Simulation summary

At the r2SCAN+rVV10 level, HfTe (space group P4/nmm) shows a volume of 25 Å³/atom. According to r2SCAN, a (100) slab of monoclinic Al6Ba3Si2O16 (space group No. 5) has a surface energy of 1.2 J/m2. At the Boltzmann equation in the hybrid HSE06 level, monoclinic Cr2NiO7 (space group No. 4) (temperature: 300) (remark: without scattering by spins) shows a mean lattice thermal conductivity at 300 K by the Boltzmann equation in HSE06 of 1.38 W/(m K), a lattice thermal conductivity in its worst direction at 300 K by the Boltzmann equation in HSE06 of 1.13 W/(m K) and a ratio of the best direction's lattice thermal conductivity to the worst's at 300 K by the Boltzmann equation in HSE06 of 1.51. At the r2SCAN level, rhombohedral NbCaN2 (space group No. 166) shows a shear modulus of 147 GPa and a Young's modulus of 357 GPa. At the r2SCAN+rVV10 level, trigonal Ba3P (space group No. 162) shows a largest atomic moment of 0.02 μB, a magnetisation of 0.00 T and a size of the spin polarisation at Fermi level of 0.00 %. At the r2SCAN, an upper bound level, monoclinic MoWBi4O12 (space group No. 4) shows a depth of the polar well of 7.2 meV per atom and a barrier to reversing the polarisation of 40.8 meV per atom. At the DD-r2SCANH with spin-orbit coupling level, cubic ZnAg2I4 (space group No. 227) shows a theoretical band gap of 2.5 eV. At the HSE06 level, TlScTe2 (space group R-3m) (temperature: 300) shows a lattice thermal conductivity in its best direction at 300 K by the Boltzmann equation in HSE06 of 1.07 W/(m K), a mean lattice thermal conductivity with one isotope of each element at 300 K by the Boltzmann equation in HSE06 of 0.95 W/(m K), a share of the heat-carrying phonons' scattering that is by four-phonon collisions at 300 K by the Boltzmann equation in HSE06 of 20.9 %, a free path beyond which half of the heat is carried at 300 K by the Boltzmann equation in HSE06 of 4.6 nm, a lattice thermal conductivity along a at 300 K by the Boltzmann equation in HSE06 of 1.07 W/(m K) and a lattice thermal conductivity along b at 300 K by the Boltzmann equation in HSE06 of 1.07 W/(m K). According to HSE06, triclinic InCs3Sb2 (space group No. 2) has a theoretical band gap of 1.4 eV. At the r2SCAN level, cubic SnCu5 (space group No. 216) shows a theoretical band gap of 0.0 eV. In experiments on SnCu5 (phase not stated), the band gap is 0 eV (metallic, no gap). According to isotropic Eliashberg theory in PBEsol, tetragonal ScTe (space group No. 129) has a superconducting temperature by isotropic Eliashberg theory of 0.3 K. At the r2SCAN level, CuAl2Si2As5 (space group P1) shows a net moment of 0.0 μB/atom.